Calculated properties

| Compound | Symmetry | Functional | Result |
|---|---|---|---|
| monoclinic Y2ScPt6Pd3 | C2/m, #12 | r²SCAN | near-Fermi-level density of states (DOS, window half-width ≈ 0.4 eV) 0.647 states/eV per atom |
| orthorhombic Ag2SiS3 | Cmc2_1, #36 | LDA | directionally averaged hole effective mass (harmonic mean) 0.753 m₀; G_H 19.23 GPa; modulus of elasticity (Hill average) 52.87 GPa; maximum zone-centre phonon frequency ω_max of the modelled cell 568.5 cm-1; ν_H 0.375; isotropic aggregate V_P 4.509 km s⁻¹ |